HSE06 hybrid DFT predicts that BaPrAlSe4 [P21/m, No. 11] (remark: 4f levels left out) has a calculated energy gap of 1.98 eV.

HSE06 hybrid DFT gives Li3AlSiO5 [Pna21, No. 33] a calculated energy gap of 6.79 eV.

HSE06 hybrid DFT predicts that UPuO4 [R-3m, No. 166] has a calculated energy gap of 1.01 eV.

HSE06 hybrid DFT predicts that CaBi6V4O20 [P-1] has a calculated energy gap of 3.98 eV.